First-principles data

When Sc2Ge (space group P-3m1) is calculated with rVV10, the DOS near EF (about ±0.2 eV) is 1.443 states/eV per atom, the average band velocity magnitude at EF is 1.871 10⁵ m/s, the elastic tensor component C11 is 59.75 GPa, the elastic tensor component C12 is 25.75 GPa, the elastic tensor component C13 is 34.92 GPa and the elastic tensor component C33 is 50.33 GPa.
We ran rev-vdW-DF2 on MgZn5 (space group #155) and found that its DOS near EF (about ±0.2 eV) is 0.252 states/eV per atom.
We ran PET-OMAD-S (machine-learned potential) on Ca2CuAl7 (space group #99) and found that its shear modulus (VRH average) is 34.09 GPa, its Hill-averaged Young's modulus is 86.16 GPa, its elastic tensor component C11 is 94.56 GPa, its elastic tensor component C12 is 39.34 GPa, its elastic tensor component C13 is 41.01 GPa and its elastic tensor component C33 is 118.6 GPa.
We ran DFT (r2SCAN) on SrZn2O3 (space group #71) and found that its formation enthalpy is -2.06 eV per atom.